Calculated properties

HSE06 run on CuInSiTe4 [#82] finished: theoretical band gap E_g = 1.90 eV
HSE06 run on tetrafluorobenzene [#14] finished: theoretical band gap E_g = 4.98 eV
HSE06 run on lithium orthoplumbate [#63] finished: theoretical band gap E_g = 3.00 eV
HSE06 run on Tl3MnO6 [#148] finished: theoretical band gap E_g = 0.00 eV